| Formula | Symmetry | Case | Method | Remark | Result |
|---|---|---|---|---|---|
| AgCu3Pt8 | P-4m2, #115 | - | hybrid DFT (HSE06) | doubtful | DOS near EF (about ±0.4 eV) 0.263 states/eV per atom |
| PtCu2Al | I-4m2 | - | HISS | - | DOS near EF (about ±0.4 eV) 0.259 states/eV per atom |
| Ga2LaZr2 | I4/mmm, #139 | - | DFT (PBEsol) | - | DOS near EF (about ±0.4 eV) 1.133 states/eV per atom |
| Ga4Pd6Y | P-6m2, #187 | neutral antisite yttrium on the palladium sublattice (4-fold site), 33 atoms/cell | r2SCAN+SOC | - | DOS near EF (about ±0.4 eV) 0.380 states/eV per atom |
| CN3Nb2W2 | P3m1, #156 | bismuth incorporated on the tungsten sublattice (site 1 of 4), dopant: Bi, 25% | hybrid DFT (HSE06) | - | DOS near EF (about ±0.4 eV) 0.195 states/eV per atom |
| L10 IrV | - | - | optB88-vdW | - | DOS near EF (about ±0.4 eV) 1.094 states/eV per atom |
| Mg2Ir3Zn3 | Amm2 | neutral Zn vacancy (12-fold site), 24-atom cell | DFT (PBEsol) | - | DOS near EF (about ±0.4 eV) 0.662 states/eV per atom |
| AuBa2Pd4Sn3 | P-4m2, #115 | - | DFT (PBEsol) | - | DOS near EF (about ±0.4 eV) 0.538 states/eV per atom |
| MgOSc2Zr | P4/mmm, #123 | - | r2SCAN+SOC | - | DOS near EF (about ±0.4 eV) 0.615 states/eV per atom |
| Ag5Cu2FePd | Fmm2, #42 | - | DFT (PBEsol) | - | DOS near EF (about ±0.4 eV) 0.629 states/eV per atom; spin polarization near EF -57.77 %; largest local spin magnetic moment μ_spin 3.000 μB; enthalpy of mixing ΔH_mix from the Fmmm end members FePd6Cu2 and FeAg6Cu2 -19.97 meV per atom |
| In4Ga3AlSe8 | P-42m | - | HSE12s | - | DOS near EF (about ±0.4 eV) 0.099 states/eV per atom |
| MgSn3 | I4/mmm | Bi substituting for Sn (site 2 of 2), 1 in 24 | DFT (r2SCAN) | - | DOS near EF (about ±0.4 eV) 0.473 states/eV per atom |
| ScZn8Zr3 | P3m1, #156 | neutral antisite scandium on the zirconium sublattice (next to 12 Zn and 4 Zr), 36 atoms/cell | DFT (PBEsol) | - | DOS near EF (about ±0.4 eV) 0.937 states/eV per atom |
| Hf5ZrN6 | Cm | neutral N vacancy (site 4 of 6), 36-atom cell | hybrid DFT (HSE06) | - | DOS near EF (about ±0.4 eV) 0.212 states/eV per atom |
| ordered ScSe0.25S0.75 | Pm-3m, #221 | neutral sulfur vacancy, 32 atoms/cell | DFT (r2SCAN) | - | DOS near EF (about ±0.4 eV) 0.562 states/eV per atom |
| BN4Zr5 | I4/m, #87 | hafnium incorporated on the zirconium sublattice (next to 1 B and 5 N), 1 in every 15 substituted | hybrid DFT (HSE06) | - | DOS near EF (about ±0.4 eV) 0.224 states/eV per atom |